1. monoclinic ZrO2 in P21/c, carbon–carbon complex (CO–CO), charge -1, spin 1/2, on the O site with 4 Zr at a mean 2.21 Å and the O site with 3 Zr at a mean 2.09 Å, about C1 symmetry, nucleus: O with 3 Zr at 2.03 to 2.16 Å, 2.99 Å from the atom with the most spin: r²SCAN on HSE06 geometries (remark: this charge is never the stable one) CQ(¹⁷O) -0.42 MHz, Voronoi spin population of the atom 0.028 electrons
2. monoclinic HfO2 in P21/c, calcium substitutional on hafnium (CaHf), charge -1, spin 1/2, about C1 symmetry, nucleus: O with 3 Hf at 2.04 to 2.19 Å, 2.74 Å from the atom with the most spin: DD-PBE0 on HSE06 geometries (remark: this charge is never the stable one; the sign means little, as η is near 1) CQ(¹⁷O) -1.44 MHz
3. α-Al2O3 in R-3c, Zn on Al's site next to a vacancy of O, charge 0, spin 1/2, about C1 symmetry, nucleus: O with 4 Al at 1.87 to 1.98 Å, 3.9 Å from the atom with the most spin: r²SCAN on HSE06 geometries CQ(¹⁷O) 2.54 MHz, Voronoi spin population of the atom 0.038 electrons
4. MgO, sodium–vacancy complex (NaMg–VMg), charge 0, spin 3/2, about Cs symmetry, nucleus: O with 4 Mg at 2.02 to 2.17 Å and 1 Na at 2.25 Å, with the most spin, mean of 2 alike: r²SCAN on HSE06 geometries CQ(¹⁷O) -12.6 MHz, Voronoi spin population of the atom 0.685 electrons
5. monoclinic Ga2O3, iron–indium complex (FeGa–InGa), charge +1, spin 2, on the Ga site with 6 O at a mean 2.00 Å and the Ga site with 6 O at a mean 2.00 Å, about C1 symmetry, nucleus: O with 1 Fe at 1.82 Å, 1 Ga at 1.89 Å and 1 In at 2.17 Å, 1.82 Å from the atom with the most spin: r²SCAN on HSE06 geometries (remark: the ground state is unsure) CQ(¹⁷O) -5.18 MHz, Voronoi spin population of the atom 0.079 electrons